At the r²SCAN+rVV10 level, H₂O₂ adsorbed on the hydroxylated monoclinic HfO₂ (-111) surface (2.3 terminal OH/nm² and 2.3 bridging OH/nm²) (molecularly adsorbed at 0.76 per nm²) shows a total Bader charge summed over the adsorbate atoms, net of nuclear charge of -0.03 e and an adsorption-induced vacuum level shift of 0.18 eV.
At the rev-vdW-DF2 level, NH₂N/ε-TaN(10-11) (N-terminated surface) shows a q_Bader(ads) of -0.90 e, a work-function difference between the surface with and without the adsorbate, one adsorbate per 1.12 nm² of -0.54 eV and a highest harmonic wavenumber of the adsorbate of 3397 cm⁻¹.